First-principles data

the reaction MoOCl4* → MoCl4* + O* on Mo(110) precovered with 3.6 C2H5 per nm², 1.12 nm² cell
functional: rev-vdW-DF2
remark: the barrier may be too high, as the path starts above the reactants' lowest state; the layer rearranges into a higher form than its reference, and a lower one may exist
Mo-O distance in the transition state (breaking bond): 3.11 Å
magnitude of the transition state's imaginary frequency (rigid slab): 25 cm-1
net Bader charge on the adsorbate in the transition state: -2.42 e
zero-point correction to the forward barrier: -0.01 eV

dissociation of adsorbed MoO into adsorbed Mo and O on Si-terminated hexagonal MoSi2(10-11)
functional: rev-vdW-DF2
remark: the saddle has no imaginary mode on a rigid slab; the barrier may be far too high, as the path may not begin at the reactant's lowest pose
Mo-O distance in the transition state (breaking bond): 2.91 Å
net Bader charge on the adsorbate in the transition state: -1.29 e
zero-point correction to the forward barrier: -0.01 eV

MoO2(NH3)* dissociation to MoO(NH3)* and O* on the Mo/N termination of β-Mo2N(001)
functional: rev-vdW-DF2
Mo-O distance in the transition state (breaking bond): 3.06 Å
magnitude of the transition state's imaginary frequency (rigid slab): 106 cm-1
net Bader charge on the adsorbate in the transition state: -1.02 e
zero-point correction to the forward barrier: -0.03 eV

surface reaction MoO(OH)Cl2_ads → MoOCl2_ads + OH_ads on Mo3Si(110), Si termination
functional: rev-vdW-DF2
Mo-O distance in the transition state (breaking bond): 2.67 Å
magnitude of the transition state's imaginary frequency (rigid slab): 132 cm-1
net Bader charge on the adsorbate in the transition state: -2.18 e
zero-point correction to the forward barrier: -0.04 eV

MoO(OH)* + H* -> MoO* + H2O* step on the Si-terminated Mo5Si3(110) slab
functional: rev-vdW-DF2
remark: the saddle is only one stage's, and another may be higher; a lower path, on which other bonds change too, may exist; DFT didn't follow the whole path
Mo-O distance in the transition state (breaking bond): 2.07 Å
O-H distance in the transition state (forming bond): 1.54 Å
magnitude of the transition state's imaginary frequency (rigid slab): 1039 cm-1
net Bader charge on the adsorbate in the transition state: -0.80 e
zero-point correction to the forward barrier: -0.05 eV